formula, space group, system, method, remark, result, observed
AuAgPdSn, "P3m1, #156", -, DFT (r2SCAN), doubtful: it includes the strain energy of another functional's geometry, E_f 0.08 eV atom⁻¹, -
ReMoO6, -, 2D sheet, DFT-PBEsol, doubtful, work function 6.08 eV, -
Pb2ZrTiO6 (PZT 50/50), "Pmm2, #25", (001) plane strained biaxially by -0.8%, DFT-PBEsol, -, first-shell Pb bond distance (max.) 2.885 Å; lattice strain Δd/d0 of the (001) planes 1.377 %, -
BaPbZrSnO6, Pmm2, -, HSEsol, -, computed minimum direct band gap 4.452 eV, -
LiInCo4Se8, "F-43m, #216", -, DFT (r2SCAN), -, elastic stiffness coefficient c44 48.22 GPa; Poisson's ratio (Voigt–Reuss–Hill average) 0.297; longitudinal sound speed in the polycrystalline material 4.601 km/s; polycrystalline transverse sound velocity 2.475 km/s; Debye temperature from elastic wave velocities 305.4 K, -
ZnSnAs2 (zinc tin arsenide), "P-4m2, #115", -, DFT (LDA), -, Debye temperature from elastic wave velocities 273.0 K, "ZnSnAs2 (I-42d): Debye temperature = 271 K (from data near 4 K, thermal conductivity)"
TiTaNbC3, "I4mm, #107", in the unit cell of VTaNbC3, DFT-PBE, -, density of states N(E) averaged over approximately EF ± 0.2 eV 0.309 states/eV per atom, -
SnGeO2, "P4/nmm, #129", "+3% equibiaxial strain in (001), other strain components zero", HSE06@PBE, -, computed electronic band gap 1.79 eV, -
Ru3Ir2NiCu2, "C222, #21", -, PET-OMat-S (machine-learned potential), -, bulk modulus K 241 GPa, -
CuGaO2 (copper gallium oxide), "P4mm, #99", -, rev-vdW-DF2, -, density of states N(E) averaged over approximately EF ± 0.2 eV 0.356 states/eV per atom; average vF 5.223 10⁵ m/s, -
Mg2ZnO3, "I4/mmm, #139", -, GLLB-SC, -, orientationally averaged effective hole mass (harmonic average) 0.923 m₀, -
HfReS2Se2, "P-6m2, #187", in the unit cell of MoReS2Se2, PBE+D3(BJ), -, density of states N(E) averaged over approximately EF ± 0.2 eV 0.650 states/eV per atom; spin polarisation near the Fermi level 16.07 %; maximum local spin moment 0.388 μB, -
In2Al3Sb5, "R3m, #160", -, r2SCAN+D3(BJ), -, orientationally averaged effective hole mass (harmonic average) 0.152 m₀, -
Ge2SSe3, P3m1, -, PBE+D3(BJ), -, shear modulus (VRH average) 20.06 GPa; Hill-averaged Young's modulus 51.26 GPa; elastic stiffness coefficient c11 116.2 GPa; elastic stiffness coefficient c12 44.93 GPa; elastic stiffness coefficient c13 17.01 GPa; elastic stiffness coefficient c33 32.89 GPa, -
RuOS, "Pmn21, #31", -, DFT-PBEsol, -, E_f -0.81 eV atom⁻¹, -
YSc2In2N5, "Immm, #71", "+1.6% equibiaxial strain in (001), other strain components zero", HSEsol, -, computed minimum direct band gap 1.850 eV, -